Formula  Symmetry  Case  Theory  Result
GeWSe4  P2/m, monoclinic  -  vdW-DF  density of states within about 0.2 eV of the Fermi energy 0.336 states/eV per atom
cobalt monosilicide  Fm-3m, cubic  -  DFT (LDA)  density of states within about 0.2 eV of the Fermi energy 0.720 states/eV per atom
Zr2AsN2  I4/mmm, tetragonal  under 2 GPa  DFT-r2SCAN  density of states within about 0.2 eV of the Fermi energy 0.224 states/eV per atom
tungsten mononitride  P63mc, hexagonal  wurtzite-type initial configuration  DFT-r2SCAN  density of states within about 0.2 eV of the Fermi energy 0.645 states/eV per atom; average band velocity magnitude at EF 4.123 10⁵ m/s
sudburyite (palladium antimonide)  P63/mmc, hexagonal  initially P63/mmc  SCAN  density of states within about 0.2 eV of the Fermi energy 0.443 states/eV per atom; average band velocity magnitude at EF 7.935 10⁵ m/s
Cd2LiGe  F-43m, cubic  under 1.5 GPa  DFT-PBEsol  density of states within about 0.2 eV of the Fermi energy 0.402 states/eV per atom; average band velocity magnitude at EF 9.208 10⁵ m/s
Ta2SiGe  Pmm2, orthorhombic  +1% uniaxial deformation along [010]  DFT-PBEsol  density of states within about 0.2 eV of the Fermi energy 0.356 states/eV per atom; average band velocity magnitude at EF 7.080 10⁵ m/s; E(ε) − E(0) 0.941 meV/atom; applied uniaxial stress (σ > 0 for tension) 1.948 GPa
rock-salt tantalum carbide  -  (110)-plane biaxial strain: +0.75%  DFT-PBE  density of states within about 0.2 eV of the Fermi energy 0.309 states/eV per atom; average band velocity magnitude at EF 9.656 10⁵ m/s
1T-tantalum diselenide  P-3m1, trigonal  biaxially strained by -4.5% in the (0001) plane, cell otherwise fixed  r2SCAN+rVV10  density of states within about 0.2 eV of the Fermi energy 0.425 states/eV per atom; average band velocity magnitude at EF 6.555 10⁵ m/s; E(ε) − E(0) 54.31 meV/atom; average in-plane stress (tensile positive) -9.432 GPa
Au3In2Ag  C2/m  -  r2SCAN+rVV10  density of states within about 0.2 eV of the Fermi energy 0.264 states/eV per atom
HfZrTiN3  P3m1, trigonal  -0.5% uniaxial deformation along [0001]  rev-vdW-DF2  density of states within about 0.2 eV of the Fermi energy 0.350 states/eV per atom
ZrTi3Si2Ge2  Pm, monoclinic  biaxially strained by +1.6% in the (010) plane, cell otherwise fixed  DFT-PBE  density of states within about 0.2 eV of the Fermi energy 0.465 states/eV per atom; E(ε) − E(0) 7.589 meV/atom; average in-plane stress (tensile positive) 4.579 GPa